Computed values

monoclinic ZrO₂, Ni at the Zr position (Ni_Zr), charge +1, spin 1/2, about C1 symmetry, nucleus: Zr with 7 O at 2.03 to 2.47 Å, 2.47 Å from the atom with the most spin by PBEsol on HSE06 geometries (remark: hardly checked against measurements for such a metal; a lower, rearranged state exists; the isotropic part lacks core polarization) => axial ⁹¹Zr hyperfine coupling b (A∥ = a + 2b) 0.24 MHz
HfZrO4 (Pc), Y on Zr's site, polar orthorhombic phase, Hf and Zr in alternate (001) planes, charge 0, spin 1/2, about C1 symmetry, nucleus: Zr with 7 O at 1.98 to 2.27 Å, 3.12 Å from the atom with the most spin by PBEsol on HSE06 geometries (remark: a lower, rearranged state exists; the isotropic part lacks core polarization) => axial ⁹¹Zr hyperfine coupling b (A∥ = a + 2b) -0.44 MHz